DFT results

Task: estimate the HSE06 result for Si in an interstitial position in 2H-MoTe2.
Answer: distance from the Si atom to its nearest neighbour, Mo (charge 0) 2.34 Å